[HSE06 on r²SCAN geometries] reduced-density amorphous InGaZnO4 (ρ = 4.75 g cm⁻³), Zn atom (bonded to 3 O at 1.84 to 1.91 Å), pristine structure from quench run 3 (remark: such values missed their lab check; a learned potential made the glass): ⁶⁷Zn quadrupole coupling constant (C_Q) = 52.4 MHz